Computed values

1. CoSb3 in Im-3, neutral Sb vacancy, 32-atom cell, Sb-rich: AM05 (remark: doubtful: it includes the strain energy of another functional's geometry) defect formation energy 3.26 eV
2. AlB2-type zirconium diboride in P6/mmm, neutral nitrogen at an interstitial site, 24-atom cell, B-rich: DFT-LDA (remark: doubtful: it includes the strain energy of another functional's geometry) defect formation energy 2.37 eV
3. GeSi8C3 in P3m1, neutral Si vacancy (site 6 of 8), 36-atom cell, from the pure elements: DFT (PBEsol) (remark: doubtful) defect formation energy -1.49 eV
4. delafossite LaCuO2, neutral lanthanum antisite on the copper site, 32-atom cell, from the pure elements: r2SCAN meta-GGA (remark: doubtful: it includes the strain energy of another functional's geometry) defect formation energy -0.06 eV
5. TaTi3Si4 in Pmmm, neutral Ti vacancy (site 1 of 3), 32-atom cell, from the pure elements: DFT (PBEsol) defect formation energy 2.07 eV
6. Sn2SSe3 in P3m1, neutral Sn-on-S antisite, 24-atom cell, from the pure elements: PBE+D3(BJ) defect formation energy 0.93 eV
7. Ga2AlPAs2 in I-4m2, neutral aluminum-site vacancy, 30-atom cell, from the pure elements: PET-OMAD-S (machine-learned potential) defect formation energy 3.50 eV
8. barium tin oxide in Cmmm, neutral barium-site vacancy, under -1.2% of biaxial strain in the (110) plane, 30-atom cell, from the pure elements: MACE-MPA-0 (machine-learned potential) defect formation energy 8.14 eV